Simulation summary

formula	case	functional	remark	shortest bond from adsorbate Ga to surface N [Å]
GaCl$_3$ adsorbed on TiN(111) terminated by a NH monolayer that continues the N sublattice	coverage 1.08 per nm², intact	rev-vdW-DF2	an idealized termination	1.97